Calculations on LiMoO3 [R3c] with r2SCAN yield a lowest plasma energy E$_{p}$ over electric-field directions of 4.39 eV, an E$_{p}$,mid/E$_{p}$,max of the three principal plasma energies of 0.88, a solar absorptance of a flat surface of 49 %, a daylight transmittance at a film thickness of 10 nm of 93 %, a plasmonic quality factor −ε$_{1}$/ε$_{2}$ at 633 nm of 0.70 and a 633 nm reflectivity of 34 %.

Calculations on CaHf$_{2}$N$_{3}$ [P$\bar{3}$m1] with r2SCAN yield a lowest plasma energy E$_{p}$ over electric-field directions of 2.95 eV, an E$_{p}$,mid/E$_{p}$,max of the three principal plasma energies of 1, a solar absorptance of a flat surface of 49 %, a daylight transmittance at a film thickness of 10 nm of 86 %, a plasmonic quality factor −ε$_{1}$/ε$_{2}$ at 633 nm of 0.68 and a 633 nm reflectivity of 36 %.

With r2SCAN, we obtain for Cs2Rb4O [I4/mmm] a lowest plasma energy E$_{p}$ over electric-field directions of 2.11 eV, an E$_{p}$,mid/E$_{p}$,max of the three principal plasma energies of 0.83, a solar absorptance of a flat surface of 44 %, a daylight transmittance at a film thickness of 10 nm of 91 %, a plasmonic quality factor −ε$_{1}$/ε$_{2}$ at 633 nm of 1.06 and a 633 nm reflectivity of 47 %.

Calculations on Mg$_{4}$Pd$_{4}$GeSb$_{3}$ [P$\bar{4}$3m] with r2SCAN+rVV10 yield a lowest plasma energy E$_{p}$ over electric-field directions of 4.87 eV, an E$_{p}$,mid/E$_{p}$,max of the three principal plasma energies of 1, a solar absorptance of a flat surface of 30 %, a daylight transmittance at a film thickness of 10 nm of 84 %, a plasmonic quality factor −ε$_{1}$/ε$_{2}$ at 633 nm of 3.33 and a 633 nm reflectivity of 82 %.

With r2SCAN, we obtain for Ga$_{4}$ON$_{3}$ [P$\bar{4}$3m] a lowest plasma energy E$_{p}$ over electric-field directions of 4.16 eV, an E$_{p}$,mid/E$_{p}$,max of the three principal plasma energies of 1, a solar absorptance of a flat surface of 51 %, a daylight transmittance at a film thickness of 200 nm of 56 %, a plasmonic quality factor −ε$_{1}$/ε$_{2}$ at 555 nm of 0.00 and a 555 nm reflectivity of 1 %.

Calculations on Ga$_{26}$O$_{3}$N$_{21}$ [Pm] (wavelength: 555, thickness: 200) with r2SCAN yield a lowest plasma energy E$_{p}$ over electric-field directions of 0.26 eV, an E$_{p}$,mid/E$_{p}$,max of the three principal plasma energies of 0.79, an optical transmission window width above the lowest-energy plasmon of 0.86 eV, a 555 nm reflectivity of 15 %, a plasmonic quality factor −ε$_{1}$/ε$_{2}$ at 555 nm of 0.00 and a lightness index L* of 45.

With r2SCAN, we obtain for Cu$_{7}$Ag [Pmmm] a lowest plasma energy E$_{p}$ over electric-field directions of 8.33 eV and an E$_{p}$,mid/E$_{p}$,max of the three principal plasma energies of 0.96.

With r2SCAN, we obtain for TmH2 [Fm-3m] a lowest plasma energy E$_{p}$ over electric-field directions of 5.11 eV, an E$_{p}$,mid/E$_{p}$,max of the three principal plasma energies of 1, a solar absorptance of a flat surface of 44 %, a daylight transmittance at a film thickness of 200 nm of 36 %, a plasmonic quality factor −ε$_{1}$/ε$_{2}$ at 555 nm of 0.00 and a 555 nm reflectivity of 14 %.

Calculations on BaC$_{6}$F [P6$_{3}$/mmc] with r2SCAN yield a lowest plasma energy E$_{p}$ over electric-field directions of 1.64 eV, an E$_{p}$,mid/E$_{p}$,max of the three principal plasma energies of 1, a solar absorptance of a flat surface of 45 %, a daylight transmittance at a film thickness of 10 nm of 89 %, a plasmonic quality factor −ε$_{1}$/ε$_{2}$ at 633 nm of 1.26 and a 633 nm reflectivity of 53 %.

With r2SCAN+D4, we obtain for 1T-GeTe2 [P-3m1] a lowest plasma energy E$_{p}$ over electric-field directions of 3.53 eV, an E$_{p}$,mid/E$_{p}$,max of the three principal plasma energies of 1, a solar absorptance of a flat surface of 46 %, a plasmonic quality factor −ε$_{1}$/ε$_{2}$ at 633 nm of 0.00, a 633 nm reflectivity of 41 % and a variation of reflectance R with polarisation at 633 nm of 10 points.

Calculations on HfTa$_{2}$Fe$_{3}$Sb$_{3}$ [Imm2] (wavelength: 827, thickness: 10) with r2SCAN yield a lowest plasma energy E$_{p}$ over electric-field directions of 1.88 eV, an E$_{p}$,mid/E$_{p}$,max of the three principal plasma energies of 0.92, a 827 nm reflectivity of 42 %, a plasmonic quality factor −ε$_{1}$/ε$_{2}$ at 827 nm of 0.00, a lightness index L* of 76 and an a* (+ red, − green) of -2.

With r2SCAN, we obtain for Ac$_{4}$SbS$_{3}$ [C2/m] a lowest plasma energy E$_{p}$ over electric-field directions of 3.59 eV, an E$_{p}$,mid/E$_{p}$,max of the three principal plasma energies of 0.96, a solar absorptance of a flat surface of 50 %, a daylight transmittance at a film thickness of 200 nm of 4 %, a plasmonic quality factor −ε$_{1}$/ε$_{2}$ at 555 nm of 0.00 and a 555 nm reflectivity of 11 %.